[optPBE-vdW] TiRh₆Al₅ in Cmmm: electronic density of states near the Fermi level (within about 0.4 eV) = 0.515 states/eV per atom